Calculated properties

Calculations on gaseous TaCl4(NiPr2) (name: tetrachloro(diisopropylamido)tantalum) with ωB97X-D3(BJ) yield a shortest centre–ligand Ta–Cl bond distance of 2.287 Å, a maximum Ta–Cl distance (central atom to ligand) of 2.355 Å, a distance between the tantalum and nitrogen atoms of 1.893 Å, a smallest angle subtended at tantalum by two bonded chlorine atoms of 87 deg, a maximum Cl–Ta–Cl valence angle of 170 deg and a smallest ∠(Cl–Ta–N) of 95 deg.